First-principles data

Task: estimate the r2SCAN result for an O vacancy near the interface of amorphous Al2O3 on amorphous InGaZn4O7 (0.2 Å into the amorphous Al2O3 from interface 1, at a site bonded to 1 Al + 1 Ga + 2 Zn) (remark: one site in one model; a metastable level in HSE06; a nearby site is lower; a lower state of another sort isn't counted; not converged with the cell's size; the same calculation in HSE06 missed its lab check).
Answer: transition level above valence band of amorphous InGaZn4O7 (+1/0) 1.25 eV

Task: estimate the rev-vdW-DF2 result for *AlHI₂ → *AlHI + *I over Mo(110).
Answer: Al-I distance in the transition state (breaking bond) 3.77 Å, magnitude of the transition state's imaginary frequency (rigid slab) 44 cm-1, net Bader charge on the adsorbate in the transition state -0.42 e and zero-point correction to the forward barrier -0.01 eV

Task: estimate the HSE06-D3//r2SCAN+rVV10 result for NH₃ on an a-HfO₂ surface with an OH density of 6.7 nm⁻² (not dissociated, surface concentration 0.84E14 cm-2) (remark: not checked against measurements; one small patch, and a learned potential made the glass).
Answer: adsorption energy (negative if bound) -1.03 eV

Task: estimate the r2SCAN+rVV10 result for the band of the torsion of CH3 bonded to C (mixed with the skeletal bend at N bonded to two C and Hf; 2 modes per cell) at the reacting site after the step O-H* + Hf(NEtMe)4 → O-Hf(NEtMe)3* + HNEtMe on OH/H-terminated Ge(100)-(2×1) (one of each per dimer, all OH on the same side of the dimer row) (in-plane cell area of 1.3 nm²) (remark: the product may have lower forms).
Answer: harmonic wavenumber (intensity-weighted mean) 333 cm-1 and harmonic wavenumber with D in place of H 277 cm-1

Task: estimate the r2SCAN on r2SCAN+rVV10 geometries result for the reaction Si-N + HF → Si-F + H-N of one molecule with one Si-N bond in amorphous SiBCN containing 8 atomic percent hydrogen (modeled as Si₂₈B₂₄N₅₄C₈H₁₀) (at one 1.83 Å bond picked for a low product, with the attacked Si bonded to 3 N and 1 C, and the leaving N to 1 B and 2 Si at angles of 97° and 127° to the bond) (remark: barely checked against measurements; the glass is a bond-switching model; this glass's gap and easiest reactions may be those of defects; probably about 0.2 eV too low, to judge by coupled cluster on molecules).
Answer: transition-state energy (relative to the free gas and the empty glass) 0.24 eV and activation barrier (from the molecule's lowest state beside the bond) 0.45 eV

Q: What does r2SCAN give for a substitutional B impurity at the Si site neighboring a substitutional C impurity at the O site in alpha-quartz SiO₂ (charge +1, C1 symmetry, local vibrational mode: the 3rd highest of 4)?
A: The share of the mode's kinetic energy (on the defect's B) is 0.38, the share of the mode's kinetic energy (on an O 1.34 Å from the defect's B) is 0.26, the share of the mode's kinetic energy (on an O 1.33 Å from the defect's B) is 0.21, the share of the mode's kinetic energy (on the defect's C) is 0.05, the share of the mode's kinetic energy (on an O 1.28 Å from the defect's C) is 0.03 and the angle of the motion from the c axis (for the defect's B) is 19 degrees.

Task: estimate the LDA on rescaled PBEsol geometries result for Al3 Sc1 (332) (L12 structure, unreconstructed, vicinal to (111), lowest-energy edge termination in PBEsol at midway chemical potentials, whose least coordinated atom is Al with 7 neighbours, with 0.33 fewer Sc atoms per period than the crystal and its terraces would have) (remark: not checked against measurements).
Answer: surface energy (chemical potentials midway between the pure elements' limits) 1.59 J/m²

Q: What does ωB97M-V//r2SCAN+rVV10 give for AlMe3 adsorbed on fluorinated bixbyite Y2O3(111), with 9.3 F per nm² (not dissociated, surface concentration 0.52E14 cm-2) (remark: not checked against measurements; one of several forms of this termination; counts from the monomer, though the vapour can be largely dimers)?
A: The adsorption energy (negative if bound) is -2.20 eV.

Q: What does HSE06+rVV10 on r2SCAN+rVV10 geometries give for single Sn atom on freestanding monolayer h-BN with one B vacancy (remark: the same calculation in r2SCAN+rVV10 missed its lab check)?
A: The binding energy (at its deepest site, against the free atom, positive if bound) is 7.86 eV and the energy relative to an adatom on the pristine sheet (at its deepest site) is -7.33 eV.

Task: estimate the r2SCAN+rVV10 result for rock salt AlN with B on 2.08% of the cation sites (stress-free, one quasi-random Al47BN48 cell).
Answer: effective coordination number of Al 5.9, mean bond length of Al 2.016 Å, effective coordination number of B 3.0, mean bond length of B 1.505 Å, effective coordination number of N 5.6 and mean bond length of N 1.982 Å

Task: estimate the ωB97M-V//ωB97X-D3(BJ) result for the breakup of the free negative ion PFCl⁻ into PCl⁻ and F fragments (remark: not checked against measurements).
Answer: dissociation energy at 0 K 4.97 eV

Q: What does r2SCAN-D4//ωB97X-D3(BJ) give for gaseous MoBr(CO)4⁺ (singlet, cation of: bromotetracarbonylmolybdenum) (remark: a ground state's spin is unsure)?
A: The electronic energy of the triplet relative to the singlet is 0.28 eV.

Q: What does PW6B95-D3(BJ)//ωB97X-D3(BJ) give for the gas-phase oxidative addition Rh(Me-amd)(CO) + NH3 → RhH(Me-amd)(NH2)(CO) (Me-amd: N,N'-dimethylacetamidinate) (remark: the same calculation in ωB97M-V missed its lab check on transition metals' reaction enthalpies; a species has a lower, rearranged form)?
A: The reaction enthalpy at 298 K is -20.6 kJ/mol.

Q: What does PBEsol on HSE06 geometries give for the mean line of the regular O atoms inside the amorphous HfO2 in a stack of all-amorphous HfO₂-on-InGaZnO₄ stack (remark: one small model of the interface)?
A: The standard deviation over atoms of the initial-state O 1s shift is 0.24 eV.

Task: estimate the binary-encounter-Bethe (BEB) theory on Hartree-Fock orbitals with an ωB97M-V threshold result for gaseous c-Si5H10 (name: cyclopentasilane) (remark: not checked against measurements).
Answer: electron-impact ionization rate coefficient (Maxwellian electrons, kT = 2 eV) 6.9e-16 m³/s, electron-impact ionization rate coefficient (Maxwellian electrons, kT = 3 eV) 5.5e-15 m³/s, electron-impact ionization rate coefficient (Maxwellian electrons, kT = 5 eV) 3.4e-14 m³/s and electron-impact ionization rate coefficient (Maxwellian electrons, kT = 10 eV) 1.6e-13 m³/s

Q: What does LAK on r2SCAN geometries give for an O atom (bonded to 1 In, 1 Ga and 1 Zn at 1.91 to 2.17 Å) in amorphous multicomponent oxide with In, Ga and Zn cations in a mole ratio of 1:1:2 (quenched sample no. 4, free of defects) (remark: such values missed their lab check; a learned potential made the glass; the sign means little, as η is near 1)?
A: The quadrupole coupling C_Q of ¹⁷O is -2.09 MHz.

Task: estimate the r2SCAN on r2SCAN+rVV10 geometries result for the reaction B-O + H2O → B-OH + H-O of one molecule with one B-O bond in borophosphosilicate glass with three B and two P to 14 Si (modelled as Si28B6P4O75) (at one 1.38 Å bond picked as typical, with the attacked B bonded to 3 O, and the leaving O to 1 B and 1 P at an angle of 142° to the bond) (remark: barely checked against measurements; the glass is a bond-switching model; probably about 0.2 eV too low, to judge by coupled cluster on molecules).
Answer: transition-state energy (relative to the free gas and the empty glass) 1.03 eV and activation barrier (from the molecule's lowest state beside the bond) 1.37 eV

Task: estimate the rev-vdW-DF2 on r2SCAN+rVV10 geometries result for one Ag atom on free-standing monolayer 1H-WSe2 with O in place of one Se of the upper face (remark: the same calculation in r2SCAN+rVV10 missed its lab check).
Answer: binding energy (at its deepest site, against the free atom, positive if bound) 0.61 eV, energy relative to the free atom (at the transition state for passing through) 3.98 eV, energy relative to an adatom on the pristine sheet (at its deepest site) -0.03 eV and energy relative to an adatom on the pristine sheet (at the transition state for passing through) 4.56 eV

Task: estimate the r2SCAN result for an In atom (bonded to 5 O; 3.45 Å from the defect) at an O vacancy (charge 0; the missing O was bonded to 1 In and 2 Ga; nearest metals Ga at 1.6 Å, In at 1.7 Å, Ga at 2.4 Å, Zn at 2.6 Å and In at 3.4 Å) in amorphous In-Ga-Zn oxide (In:Ga:Zn = 3:1:1) (remark: such values missed their lab check, which had only other elements; a learned potential made the glass).
Answer: quadrupole coupling C_Q of ¹¹⁵In -218 MHz and field-gradient asymmetry η 0.56

Q: What does LAK on r2SCAN geometries give for Bi-doped Ge (Fd-3m, 2.0×10²⁰ cm⁻³, 0.463 at.% substitutional Bi) (neutral dopants on a regular lattice, r2SCAN cell of the dopant-free crystal, SOC off, L valley used for the CBM) (remark: the same calculation in HSE06 missed its lab check)?
A: The rise of the absorption edge (undoped host with as many electrons in rigid bands) is 0.170 eV, the optical effective mass (undoped host with as many electrons in rigid bands) is 0.152 m_e and the unscreened plasma energy (undoped host with as many electrons in rigid bands) is 1.36 eV.

Q: What does PBE0-D3(BJ)//ωB97X-D3(BJ) give for the gas-phase ion-pair formation e⁻ + BEt2 → BEt⁺ (rearranged) + C2H5⁻ + e⁻ (remark: not checked against measurements)?
A: The thermochemical threshold energy at 0 K is 11.85 eV.

Task: estimate the r2SCAN result for a periodically ordered alloy containing 1 Ge_Si per 8 Si lattice sites in Si (Fd3̄m, no. 227) (Si₇Ge (P4̄3m), uncharged cell, pure shear stress on (111) along [112̄], other stresses zero).
Answer: shortest Si-Ge distance (among the unstrained crystal's neighbours, at the highest stress) 2.38 Å, longest Si-Ge distance (among the unstrained crystal's neighbours, at the highest stress) 2.48 Å, shortest Si-Si distance (among the unstrained crystal's neighbours, at the highest stress) 2.33 Å and longest Si-Si distance (among the unstrained crystal's neighbours, at the highest stress) 2.43 Å

Task: estimate the r2SCAN+rVV10 result for a polar tetragonal (P4mm) KNbO₃(001) slab between the (001) faces of two short-circuited palladium electrodes (16 cation planes thick, ending in NbO2 below and KO above, fcc Pd strained to fit the film, abrupt single-domain model, polarized toward the top interface, reached by spontaneous reversal from the opposite polarity, at the interface that the polarization points toward) (remark: not checked against measurements).
Answer: areal density of contacts from the film's O to the electrode's Pd 6.3 per nm², shortest length of contacts from the film's O to the electrode's Pd 2.30 Å, mean length of contacts from the film's O to the electrode's Pd 2.30 Å, areal density of contacts from the film's K to the electrode's Pd 31.7 per nm², shortest length of contacts from the film's K to the electrode's Pd 2.76 Å and mean length of contacts from the film's K to the electrode's Pd 3.49 Å

Q: What does PBEsol on r2SCAN+rVV10 geometries give for Y on the Zr sublattice paired with a missing O atom at the 180° ferroelectric domain wall on (010) in polar orthorhombic (Pca2₁) ZrO₂ (opposite sign of tetragonal distortion in the two domains, no polar-layer offset, local Pbca structure, defect of charge +1 at fractional coordinates (0, 0, 0) and (0.25, -0.25, 0.25) of the paraelectric parent, 3-coordinated oxygen site, wall area 54 Å² per defect, oxygen crosses the cation plane as the wall moves) (remark: not checked against measurements)?
A: The barrier for the same area of wall without the defect is 0.650 eV.